DFT results

We ran DFT-LDA on a 5-layer stack of BN in Ab Ca Ac Cb Bc stacking (atomic planes listed from the bottom, A/B/C for anions and a/b/c for cations) (remark: not checked against measurements) and found that its valence band edge referenced to the upper vacuum level is -6.001 eV and its CB edge position vs. top vacuum level is -1.956 eV.
When a 5-layer stack of WS2 in AbA BaB CbC BcB CbC stacking (sites lettered from the bottom, anions in capitals) is calculated with r2SCAN+rVV10 (remark: not checked against measurements), the Ev(Γ) vs. top-surface vacuum level is -5.306 eV, the layer-projected weight of the valence band maximum (VBM) on layer 1 from the bottom is 10 %, the layer-projected weight of the valence band maximum (VBM) on layer 2 from the bottom is 36 %, the layer-projected weight of the valence band maximum (VBM) on layer 3 from the bottom is 34 %, the layer-projected weight of the valence band maximum (VBM) on layer 4 from the bottom is 16 % and the layer-projected weight of the valence band maximum (VBM) on layer 5 from the bottom is 3 %.